{"formula": "Ti₂TaMo", "sg": "Immm", "xc": "r²SCAN", "G [GPa]": 67.5, "Young's modulus of elasticity [GPa]": 178, "Poisson's ratio": 0.32, "volumetric mass density [g/cc]": 9.23, "hydrostatic bulk modulus [GPa]": 165, "universal anisotropy factor A_U": 0.20}
{"formula": "BaSmCuS₃", "sg": "Cmcm", "xc": "r²SCAN", "G [GPa]": 25.4, "Young's modulus of elasticity [GPa]": 66.1, "Poisson's ratio": 0.30, "volumetric mass density [g/cc]": 5.18, "hydrostatic bulk modulus [GPa]": 55.5, "universal anisotropy factor A_U": 3.4}